Calculations on the first transition state in the aqueous cleavage of the In-O bond of In(OH)2(H2O)-OSn(OH)3 (a cluster model of an oxide of In, Ga, Zn or Sn, such as IGZO or ITO) by H3PO4 (3 further explicit waters, etchant at 1 mol/L, a path on which the metal first binds the new group; at this point: In-O forms) with B3LYP-D4/C-PCM yield a d(In–O) for the bond to the leaving group of 2.205 Å, an absolute value of the imaginary frequency of 78 cm-1, a length of the forming In–O bond of 3.010 Å and an angle between the incoming and leaving groups at the reaction center of 87 deg.
Calculations on randomly placed interstitial O atoms in NiSi2 (Fm-3m) (12.1 per 100 lattice sites) with PBEsol (remark: many defects may have changed form on relaxing; not fully relaxed) yield an atomic RMSD from ideal lattice sites of 0.34 Å, a largest principal strain against the perfect crystal at equal volume (in any cell, uncertain by up to 2 points) of 2.4 %, an average CN (interstitial–Si) of 2 and an average CN (interstitial–Ni) of 1.